Crystal, Space group, Method, Remark, Volume per atom [Å³/atom]
monoclinic Y₄Co₄InGa, #5, HSE06, doubtful, 20.9
rhombohedral Eu₂IrPt₃, #166, MACE-MPA-0 (machine-learned potential), -, 19.4
orthorhombic GaAl₄N₅, #71, PET-OMat-S (machine-learned potential), -, 8.7
monoclinic Al₂B₂PSb₂As, #8, PBEsol, doubtful: it relaxed to a cell whose proportions differ from the given one's by over 8%, 19.5